Calculations on Al on Ti's site in tetragonal SrTiO3 in I4/mcm (charge +1, spin 1, about C1 symmetry, nucleus: Sr with 12 O at 2.66 to 2.86 Å, 2.84 Å from the atom with the most spin) with PBEsol on HSE06 geometries (remark: some of the distortion may be the host's own; the isotropic part lacks core polarization) yield an isotropic ⁸⁷Sr hyperfine coupling a of 2.03 MHz and an axial ⁸⁷Sr hyperfine coupling b (A∥ = a + 2b) of -0.08 MHz.